Calculated properties

the gas-phase protolysis Ta(CH3)3Cl2 + CH3CH2OH → Ta(CH3CH2O)(CH3)2Cl2 + CH4 by transition-state theory with Eckart tunneling on PBE0-D3(BJ)//ωB97X-D3(BJ) (remark: the same calculation in ωB97M-V missed its lab check on rates) -> log10 of the high-pressure-limit rate constant (cm³ molecule⁻¹ s⁻¹) at 100 °C -19.4, log10 of the high-pressure-limit rate constant (cm³ molecule⁻¹ s⁻¹) at 200 °C -18.6, log10 of the high-pressure-limit rate constant (cm³ molecule⁻¹ s⁻¹) at 300 °C -18.1, log10 of the high-pressure-limit rate constant (cm³ molecule⁻¹ s⁻¹) at 400 °C -17.6
Al(CH3)2Cl + GeH4 → AlH(CH3)Cl + GeH3CH3 (gas-phase ligand exchange) by transition-state theory with Eckart tunneling on PW6B95-D3(BJ)//ωB97X-D3(BJ) (remark: not checked against measurements) -> log10 of the high-pressure-limit rate constant (cm³ molecule⁻¹ s⁻¹) at 100 °C -30.2, log10 of the high-pressure-limit rate constant (cm³ molecule⁻¹ s⁻¹) at 200 °C -26.7, log10 of the high-pressure-limit rate constant (cm³ molecule⁻¹ s⁻¹) at 300 °C -24.4, log10 of the high-pressure-limit rate constant (cm³ molecule⁻¹ s⁻¹) at 400 °C -22.8
gas-phase protolysis Pt(MeCp)(CH3)3 + H2O2 → Pt(MeCp)(CH3)2(OOH) + CH4 by transition-state theory with Eckart tunneling on r2SCAN-D4//ωB97X-D3(BJ) (remark: the same calculation in ωB97M-V missed its lab check on rates) -> log10 of the high-pressure-limit rate constant (cm³ molecule⁻¹ s⁻¹) at 400 °C -24.0
Hf(OH)2Cl2 + H2O → Hf(OH)3Cl + HCl (gas-phase protonolysis) by transition-state theory with Eckart tunneling on PBE0-D3(BJ)//ωB97X-D3(BJ) (remark: the same calculation in ωB97M-V missed its lab check on rates) -> log10 of the high-pressure-limit rate constant (cm³ molecule⁻¹ s⁻¹) at 100 °C -16.4, log10 of the high-pressure-limit rate constant (cm³ molecule⁻¹ s⁻¹) at 200 °C -15.7, log10 of the high-pressure-limit rate constant (cm³ molecule⁻¹ s⁻¹) at 300 °C -15.2, log10 of the high-pressure-limit rate constant (cm³ molecule⁻¹ s⁻¹) at 400 °C -14.8
Al(C2H5)3 + HBr → Al(C2H5)2Br + C2H6 (gas-phase protonolysis) by transition-state theory with Eckart tunneling on PBE0-D3(BJ)//ωB97X-D3(BJ) (remark: the same calculation in ωB97M-V missed its lab check on rates; overstated, as the saddle lies below the reactants) -> log10 of the high-pressure-limit rate constant (cm³ molecule⁻¹ s⁻¹) at 100 °C -10.9, log10 of the high-pressure-limit rate constant (cm³ molecule⁻¹ s⁻¹) at 200 °C -11.4, log10 of the high-pressure-limit rate constant (cm³ molecule⁻¹ s⁻¹) at 300 °C -11.7, log10 of the high-pressure-limit rate constant (cm³ molecule⁻¹ s⁻¹) at 400 °C -11.9
ReF6 + AlI3 → ReF5I + AlFI2 (gas-phase ligand exchange) by transition-state theory with Eckart tunneling on PBE0-D3(BJ)//ωB97X-D3(BJ) (remark: not checked against measurements; overstated, as the saddle lies below the reactants; strong spin-orbit coupling is left out) -> log10 of the high-pressure-limit rate constant (cm³ molecule⁻¹ s⁻¹) at 100 °C -16.6, log10 of the high-pressure-limit rate constant (cm³ molecule⁻¹ s⁻¹) at 200 °C -16.4, log10 of the high-pressure-limit rate constant (cm³ molecule⁻¹ s⁻¹) at 300 °C -16.2, log10 of the high-pressure-limit rate constant (cm³ molecule⁻¹ s⁻¹) at 400 °C -16.1
In(CH3)3 + GeH4 → InH(CH3)2 + GeH3CH3 (gas-phase ligand exchange) by transition-state theory with Eckart tunneling on r2SCAN-D4//ωB97X-D3(BJ) (remark: not checked against measurements) -> log10 of the high-pressure-limit rate constant (cm³ molecule⁻¹ s⁻¹) at 100 °C -32.7, log10 of the high-pressure-limit rate constant (cm³ molecule⁻¹ s⁻¹) at 200 °C -28.7, log10 of the high-pressure-limit rate constant (cm³ molecule⁻¹ s⁻¹) at 300 °C -26.1, log10 of the high-pressure-limit rate constant (cm³ molecule⁻¹ s⁻¹) at 400 °C -24.2
the gas-phase protolysis Al(CH3)2Cl + (CH3)2NNH2 → Al(CH3N(CH3)NH)(CH3)Cl + CH4 by transition-state theory with Eckart tunneling on ωB97M-V//ωB97X-D3(BJ) (remark: this method missed its lab check on rates) -> log10 of the high-pressure-limit rate constant (cm³ molecule⁻¹ s⁻¹) at 100 °C -17.2, log10 of the high-pressure-limit rate constant (cm³ molecule⁻¹ s⁻¹) at 200 °C -16.9, log10 of the high-pressure-limit rate constant (cm³ molecule⁻¹ s⁻¹) at 300 °C -16.7, log10 of the high-pressure-limit rate constant (cm³ molecule⁻¹ s⁻¹) at 400 °C -16.5
Si(CH3)2(NH2)2 + NH3 → Si(CH3)(NH2)3 + CH4 (gas-phase protonolysis) by transition-state theory with Eckart tunneling on CCSD(T)//ωB97X-D3(BJ) (remark: the same calculation in ωB97M-V missed its lab check on rates) -> log10 of the high-pressure-limit rate constant (cm³ molecule⁻¹ s⁻¹) at 100 °C -39.8, log10 of the high-pressure-limit rate constant (cm³ molecule⁻¹ s⁻¹) at 200 °C -34.5, log10 of the high-pressure-limit rate constant (cm³ molecule⁻¹ s⁻¹) at 300 °C -31.0, log10 of the high-pressure-limit rate constant (cm³ molecule⁻¹ s⁻¹) at 400 °C -28.4
protonolysis reaction TaCl5 + CH3C(O)OH → Ta(CH3C(O)O)Cl4 + HCl in the gas phase by transition-state theory with Eckart tunneling on CCSD(T)//ωB97X-D3(BJ) (remark: the same calculation in ωB97M-V missed its lab check on rates; part of the path wasn't followed, so the barrier may be higher; overstated, as the saddle lies below the reactants; its basis overbinds saddles with such heavy atoms, so the barrier is probably too low) -> log10 of the high-pressure-limit rate constant (cm³ molecule⁻¹ s⁻¹) at 100 °C -12.4, log10 of the high-pressure-limit rate constant (cm³ molecule⁻¹ s⁻¹) at 200 °C -12.7, log10 of the high-pressure-limit rate constant (cm³ molecule⁻¹ s⁻¹) at 300 °C -12.9, log10 of the high-pressure-limit rate constant (cm³ molecule⁻¹ s⁻¹) at 400 °C -13.0
the gas-phase protolysis SiHClF2 + HF → SiHF3 + HCl by transition-state theory with Eckart tunneling on CCSD(T)//ωB97X-D3(BJ) (remark: the same calculation in ωB97M-V missed its lab check on rates) -> log10 of the high-pressure-limit rate constant (cm³ molecule⁻¹ s⁻¹) at 100 °C -28.8, log10 of the high-pressure-limit rate constant (cm³ molecule⁻¹ s⁻¹) at 200 °C -25.5, log10 of the high-pressure-limit rate constant (cm³ molecule⁻¹ s⁻¹) at 300 °C -23.3, log10 of the high-pressure-limit rate constant (cm³ molecule⁻¹ s⁻¹) at 400 °C -21.8
SiHCl3 + GeH4 → SiH2Cl2 + GeH3Cl (gas-phase ligand exchange) by transition-state theory with Eckart tunneling on ωB97M-V//ωB97X-D3(BJ) (remark: not checked against measurements) -> log10 of the high-pressure-limit rate constant (cm³ molecule⁻¹ s⁻¹) at 100 °C -41.0, log10 of the high-pressure-limit rate constant (cm³ molecule⁻¹ s⁻¹) at 200 °C -35.1, log10 of the high-pressure-limit rate constant (cm³ molecule⁻¹ s⁻¹) at 300 °C -31.1, log10 of the high-pressure-limit rate constant (cm³ molecule⁻¹ s⁻¹) at 400 °C -28.4
gas-phase oxidative addition Ru(acac)2(CO) + CH3CH2I → Ru(C2H5)(acac)2I(CO), acac: acetylacetonate by transition-state theory with Eckart tunneling on r2SCAN-D4//ωB97X-D3(BJ) (remark: the same calculation in ωB97M-V missed its lab check on rates; part of the path wasn't followed, so the barrier may be higher; may be far slower at low pressure; backside and radical paths weren't searched) -> log10 of the high-pressure-limit rate constant (cm³ molecule⁻¹ s⁻¹) at 100 °C -24.5, log10 of the high-pressure-limit rate constant (cm³ molecule⁻¹ s⁻¹) at 200 °C -22.6, log10 of the high-pressure-limit rate constant (cm³ molecule⁻¹ s⁻¹) at 300 °C -21.3, log10 of the high-pressure-limit rate constant (cm³ molecule⁻¹ s⁻¹) at 400 °C -20.4
gas-phase abstraction by NH2 from Co(tmeda)Cl2, giving Co(CH3N(CH3)CH2CHN(CH3)CH3)Cl2 and NH3, tmeda: tetramethylethylenediamine by transition-state theory with Eckart tunneling on ωB97M-V//ωB97X-D3(BJ) (remark: not checked against measurements; spin-contaminated) -> log10 of the high-pressure-limit rate constant (cm³ molecule⁻¹ s⁻¹) at 100 °C -14.6, log10 of the high-pressure-limit rate constant (cm³ molecule⁻¹ s⁻¹) at 200 °C -14.4, log10 of the high-pressure-limit rate constant (cm³ molecule⁻¹ s⁻¹) at 300 °C -14.2, log10 of the high-pressure-limit rate constant (cm³ molecule⁻¹ s⁻¹) at 400 °C -14.1
gas-phase ligand exchange Ni(EtCp)2 + AlCl3 → Ni(EtCp)Cl + Al(EtCp)Cl2 by transition-state theory with Eckart tunneling on r2SCAN-D4//ωB97X-D3(BJ) (remark: not checked against measurements; overstated, as the saddle lies below the reactants) -> log10 of the high-pressure-limit rate constant (cm³ molecule⁻¹ s⁻¹) at 100 °C -16.4, log10 of the high-pressure-limit rate constant (cm³ molecule⁻¹ s⁻¹) at 200 °C -14.7, log10 of the high-pressure-limit rate constant (cm³ molecule⁻¹ s⁻¹) at 300 °C -13.7, log10 of the high-pressure-limit rate constant (cm³ molecule⁻¹ s⁻¹) at 400 °C -13.5
gas-phase protolysis SiH3N(CH3)2 + (CH3)2NNH2 → SiH2(N(CH3)2)(NHN(CH3)2) + H2 by transition-state theory with Eckart tunneling on r2SCAN-D4//ωB97X-D3(BJ) (remark: the same calculation in ωB97M-V missed its lab check on rates) -> log10 of the high-pressure-limit rate constant (cm³ molecule⁻¹ s⁻¹) at 100 °C -33.1, log10 of the high-pressure-limit rate constant (cm³ molecule⁻¹ s⁻¹) at 200 °C -29.7, log10 of the high-pressure-limit rate constant (cm³ molecule⁻¹ s⁻¹) at 300 °C -27.3, log10 of the high-pressure-limit rate constant (cm³ molecule⁻¹ s⁻¹) at 400 °C -25.7
gas-phase silylation reaction GaF3 + SiHCl3 → Ga(SiCl3)F2 + HF by transition-state theory with Eckart tunneling on r2SCAN-D4//ωB97X-D3(BJ) (remark: not checked against measurements) -> log10 of the high-pressure-limit rate constant (cm³ molecule⁻¹ s⁻¹) at 100 °C -28.9, log10 of the high-pressure-limit rate constant (cm³ molecule⁻¹ s⁻¹) at 200 °C -25.8, log10 of the high-pressure-limit rate constant (cm³ molecule⁻¹ s⁻¹) at 300 °C -23.8, log10 of the high-pressure-limit rate constant (cm³ molecule⁻¹ s⁻¹) at 400 °C -22.3
gas-phase protolysis WH2Cp2 + (CH3)3CNH2 → WH((CH3)3CNH)Cp2 + H2 by transition-state theory with Eckart tunneling on ωB97M-V//ωB97X-D3(BJ) (remark: this method missed its lab check on rates) -> log10 of the high-pressure-limit rate constant (cm³ molecule⁻¹ s⁻¹) at 100 °C -53.3, log10 of the high-pressure-limit rate constant (cm³ molecule⁻¹ s⁻¹) at 200 °C -45.3, log10 of the high-pressure-limit rate constant (cm³ molecule⁻¹ s⁻¹) at 300 °C -40.0, log10 of the high-pressure-limit rate constant (cm³ molecule⁻¹ s⁻¹) at 400 °C -36.3
SiCl(CH3)3 + GeH4 → SiH(CH3)3 + GeH3Cl (gas-phase ligand exchange) by transition-state theory with Eckart tunneling on PW6B95-D3(BJ)//ωB97X-D3(BJ) (remark: not checked against measurements) -> log10 of the high-pressure-limit rate constant (cm³ molecule⁻¹ s⁻¹) at 100 °C -41.5, log10 of the high-pressure-limit rate constant (cm³ molecule⁻¹ s⁻¹) at 200 °C -35.5, log10 of the high-pressure-limit rate constant (cm³ molecule⁻¹ s⁻¹) at 300 °C -31.5, log10 of the high-pressure-limit rate constant (cm³ molecule⁻¹ s⁻¹) at 400 °C -28.7
gas-phase reaction between Ti(CH3)Cl3 and atomic H yielding Ti(CH2)Cl3 and H2 by abstraction by transition-state theory with Eckart tunneling on ωB97M-V//ωB97X-D3(BJ) (remark: not checked against measurements) -> log10 of the high-pressure-limit rate constant (cm³ molecule⁻¹ s⁻¹) at 100 °C -14.6, log10 of the high-pressure-limit rate constant (cm³ molecule⁻¹ s⁻¹) at 200 °C -13.8, log10 of the high-pressure-limit rate constant (cm³ molecule⁻¹ s⁻¹) at 300 °C -13.3, log10 of the high-pressure-limit rate constant (cm³ molecule⁻¹ s⁻¹) at 400 °C -12.8
Ti(CH3O)2I2 + CH3OH → Ti(CH3O)3I + HI (gas-phase protonolysis) by transition-state theory with Eckart tunneling on ωB97M-V//ωB97X-D3(BJ) (remark: this method missed its lab check on rates) -> log10 of the high-pressure-limit rate constant (cm³ molecule⁻¹ s⁻¹) at 100 °C -14.4, log10 of the high-pressure-limit rate constant (cm³ molecule⁻¹ s⁻¹) at 200 °C -14.5, log10 of the high-pressure-limit rate constant (cm³ molecule⁻¹ s⁻¹) at 300 °C -14.5, log10 of the high-pressure-limit rate constant (cm³ molecule⁻¹ s⁻¹) at 400 °C -14.5
the gas-phase protolysis GeH4 + CH3CH2OH → GeH3OCH2CH3 + H2 by transition-state theory with Eckart tunneling on ωB97M-V//ωB97X-D3(BJ) (remark: this method missed its lab check on rates) -> log10 of the high-pressure-limit rate constant (cm³ molecule⁻¹ s⁻¹) at 100 °C -37.2, log10 of the high-pressure-limit rate constant (cm³ molecule⁻¹ s⁻¹) at 200 °C -32.2, log10 of the high-pressure-limit rate constant (cm³ molecule⁻¹ s⁻¹) at 300 °C -28.8, log10 of the high-pressure-limit rate constant (cm³ molecule⁻¹ s⁻¹) at 400 °C -26.4
gas-phase ligand exchange Ru(CH2CHCH2)2(cod) + SiH3N(CH3)2 → Ru(CH2CHCH2)(N(CH3)2)(cod) + SiH3CH2CHCH2, cod: 1,5-cyclooctadiene by transition-state theory with Eckart tunneling on r2SCAN-D4//ωB97X-D3(BJ) (remark: not checked against measurements; part of the path wasn't followed, so the barrier may be higher) -> log10 of the high-pressure-limit rate constant (cm³ molecule⁻¹ s⁻¹) at 100 °C -43.4, log10 of the high-pressure-limit rate constant (cm³ molecule⁻¹ s⁻¹) at 200 °C -37.8, log10 of the high-pressure-limit rate constant (cm³ molecule⁻¹ s⁻¹) at 300 °C -34.1, log10 of the high-pressure-limit rate constant (cm³ molecule⁻¹ s⁻¹) at 400 °C -31.5
the gas-phase protolysis HfH2(CH3O)2 + H2 → HfH3(CH3O) + CH3OH by transition-state theory with Eckart tunneling on r2SCAN-D4//ωB97X-D3(BJ) (remark: the same calculation in ωB97M-V missed its lab check on rates; in ωB97M-V at 300 °C it's limited by the products' separation, so only an upper bound) -> log10 of the high-pressure-limit rate constant (cm³ molecule⁻¹ s⁻¹) at 100 °C -37.0, log10 of the high-pressure-limit rate constant (cm³ molecule⁻¹ s⁻¹) at 200 °C -30.8, log10 of the high-pressure-limit rate constant (cm³ molecule⁻¹ s⁻¹) at 300 °C -26.8, log10 of the high-pressure-limit rate constant (cm³ molecule⁻¹ s⁻¹) at 400 °C -24.0